First-principles data

At the r²SCAN level, rhombohedral Ac$_2$ScAlO$_6$ in #148 shows a volume per atom of 13 A^3/atom.

At the HSEsol level, cubic CdO2 in Pa-3 shows a volume per atom of 12 A^3/atom.

At the LAK level, tetragonal ordered Mg$_{0.5}$Zn$_{0.5}$P$_2$ in #76 shows a volume per atom of 22 A^3/atom.

According to HSE06+D3, triclinic W$_4$(N$_2$)(N$_3$H)(N$_3$)$_{22}$ in #1 has a volume per atom of 15 A^3/atom.

According to r2SCANh, triclinic NiAl$_3$V$_4$O$_{16}$ in #2 has a volume per atom of 11 A^3/atom.

At the r²SCAN level, triclinic LiGaSiTeS$_3$ in #1 shows a volume per atom of 24 A^3/atom.

At the r2SCAN+rVV10 level, cubic SnGeClF$_3$ in #198 shows a volume per atom of 18 A^3/atom.

According to r²SCAN, trigonal Co$_5$Ir in #164 has a volume per atom of 12 A^3/atom.

According to r²SCAN, tetragonal ThAl$_4$C$_4$ in #87 has a volume per atom of 13 A^3/atom.

At the r²SCAN level, hexagonal Zr$_2$NbC$_3$ in #194 shows a volume per atom of 12 A^3/atom.

At the r2SCAN+rVV10 level, monoclinic CdZn$_2$Sn$_3$N$_6$ in #4 shows a volume per atom of 14 A^3/atom.

According to r²SCAN, Co15Ge2Si3 in Immm has a volume per atom of 11 A^3/atom.